DFT results

RuAl (Pm-3m), under a constant hydrostatic pressure of 8 GPa, in shear on (110) along [001], other stresses relaxed, stress and strain counted from the hydrostatic state by r2SCAN meta-GGA (remark: run without spin, though a magnetic state lies lower at the highest stress) => distance between the Ru-Al neighbours that the load stretches most (at 0% shear strain) 2.553 Å, distance between the Ru-Al neighbours that the load stretches most (at 1.4% shear strain) 2.570 Å, distance between the Ru-Al neighbours that the load stretches most (at 3.5% shear strain) 2.598 Å, distance between the Ru-Al neighbours that the load stretches most (at 7% shear strain) 2.649 Å, distance between the Ru-Al neighbours that the load stretches most (at 10.5% shear strain) 2.706 Å, distance between the Ru-Al neighbours that the load stretches most (at 14% shear strain) 2.766 Å